[PET-OMAD-S (machine-learned potential)] PbGeAs₂ in I-42d, at a pressure of 2 GPa: V/N = 24.5 Å^3/atom
[DFT (r2SCAN)] cadmium palladium platinum germanide CdPdPtGe₂ in I-4m2: V/N = 18.4 Å^3/atom
[WC] titanium nitride TiN in P-6m2, at the lattice parameters of MoN: electronic density of states near the Fermi level (within about 0.2 eV) = 0.604 states/eV per atom, mean magnitude of the group velocity on the Fermi surface = 2.774 10⁵ m/s, degree of spin polarisation around EF = 36.63 %, maximum atom-resolved spin moment = 0.443 μ_B
[hybrid DFT (HSE06)] yttrium scandium oxide Y₃ScO₆ in R-3, ε_[0001] = +1.5%, uniaxial: strain averaged over the two transverse directions = -0.476 %
[hybrid DFT (HSE06)] chromium tantalum tungsten nitride Cr₂TaWN₄ in P3m1: computed bandgap = 0.00 eV
[PET-OMat-S (machine-learned potential)] potassium silver gold arsenide K₃Ag₂AuAs₂ in P2₁/m: ΔHf = -0.41 eV per atom
[DFT (r2SCAN)] LiGe₂P₃ in Cc: mean Li-site bond distance (CN = 4) = 2.403 Å
[vdW-DF-cx] strontium bismuth tantalum oxide Sr₂BiTaO₆ in Fm-3m: electron effective mass m* = 0.58 m₀
[hybrid DFT (HSE06)] Hg3Cd2S5 in R-3m: computed bandgap = 0.00 eV
[CAM-B3LYP] copper niobium oxide CuNb₁₃O₃₃ in C2/m (remark: doubtful: the k-mesh, or the interpolation on it, may be too coarse): computed bandgap = 6.04 eV
[DFT (r2SCAN)] Ti-Cu compound Ti₃Cu in Pm-3m, at the lattice parameters of Zr₃Cu: electronic density of states near the Fermi level (within about 0.2 eV) = 1.138 states/eV per atom, mean magnitude of the group velocity on the Fermi surface = 2.381 10⁵ m/s, degree of spin polarisation around EF = 3.21 %, maximum atom-resolved spin moment = 1.238 μ_B
[r2SCAN+rVV10] SnPtS₃Se in Pm: orientationally averaged effective hole mass (harmonic average) = 0.627 m₀, median of the optical transition energies = 3.782 eV
[DFT (LDA)] Sr₄Te₃S in Pm-3m, ε_[001] = -1%, uniaxial: V/N = 32.5 Å^3/atom
[DFT-PBEsol] nickel platinum bismuth oxide NiPtBi₂O₈ in P2/m: ΔHf = -0.81 eV per atom
[SCAN] In2Bi in Fm-3m: V/N = 34.0 Å^3/atom
[TASK] Fe-Pt-Pd-Ni compound Fe₄PtPdNi₂ in Cmmm, at a pressure of 10 GPa: electronic density of states near the Fermi level (within about 0.2 eV) = 0.549 states/eV per atom, degree of spin polarisation around EF = -56.34 %, maximum atom-resolved spin moment = 3.112 μ_B
[SevenNet-0 (machine-learned potential)] titanium zirconium oxide Ti₂Zr₂O in P4/mmm: compression modulus = 154 GPa
[DFT (r2SCAN)] rubidium lithium molybdenum oxide RbLiMoO₄ in P31c, biaxially strained by -0.5% in the (0001) plane: V/N = 17.8 Å^3/atom
[PET-OMat-S (machine-learned potential)] Sc4AgNi2Cd in R-3m: Hill-averaged shear modulus GH = 21.80 GPa, Hill-averaged Young's modulus = 60.26 GPa, elastic constant C11 = 118.1 GPa, elastic constant C12 = 71.32 GPa, elastic constant C13 = 65.24 GPa, elastic constant C33 = 124.5 GPa
[DFT-PBEsol] Mn-Pd compound MnPd₇ in R-3m: electronic density of states near the Fermi level (within about 0.4 eV) = 1.262 states/eV per atom, Hill-averaged shear modulus GH = 63.07 GPa, Hill-averaged Young's modulus = 170.7 GPa, elastic constant C11 = 293.7 GPa, elastic constant C12 = 153.3 GPa, elastic constant C13 = 134.6 GPa
[hybrid DFT (HSE06)] calcium platinum oxide CaPtO₃ in P6₃/mmc: computed bandgap = 3.20 eV
[WC] Sc₄GaC₂Pb in P-6m2: electronic density of states near the Fermi level (within about 0.2 eV) = 0.341 states/eV per atom
[PET-MAD-S 1.6 (machine-learned potential)] Ti-In compound Ti₅In₃ in Cmmm: V/N = 18.6 Å^3/atom
[MACE-MPA-0+D3(BJ) (machine-learned potential)] Ga₂TeSe in P3m1, ordered P3m1 structure with 33% unlike-atom pairs: V/N = 26.9 Å^3/atom